Simulation summary

- [Hf(C₂H₃O₂)(OH)₄(H₂O)]⁻ anion in water, octahedral, singlet, ligand bound by 1 carboxyl O; ligand, in any protonation state: acetate: B3LYP-D4/C-PCM with no outer waters r(Hf–O_carboxyl) 2.222 angstrom, shortest Hf–O(hydroxo) bond distance 2.034 angstrom, maximum Hf–O bond length to a hydroxide ligand 2.066 angstrom, hafnium–water bond length 2.359 angstrom
- [Hf(CHO₂)(OH)₃(H₂O)₂] in water, distorted octahedral, singlet, ligand bound by 1 carboxyl O; ligand, in any protonation state: formate: B3LYP-D4/C-PCM with no outer waters r(Hf–O_carboxyl) 2.182 angstrom, shortest Hf–O(hydroxo) bond distance 2.000 angstrom, maximum Hf–O bond length to a hydroxide ligand 2.006 angstrom, minimum Hf–O(H2O) bond distance 2.302 angstrom, maximum Hf–O distance to coordinated water 2.340 angstrom